DFT results

compound & symmetry & system & theory & result \\
\hline
L12 TaRh$_{3}$ & - & (111) face, 13.3 Å thick layer & hybrid DFT (HSE06) & density of electronic states g(E) within roughly 0.2 eV on either side of the Fermi level 0.555 states/eV per atom \\
CsZnAs & C2/m, No. 12 & Si$_{\mathrm{As}}$ defect, substitution level 1/12 & DFT (r2SCAN) & lattice constant a 14.65 Å; b 4.171 Å; lattice constant c 6.758 Å; average distance from the dopant site to its 3 nearest neighbors 2.430 Å; relative change in mean atomic volume 0.179 % \\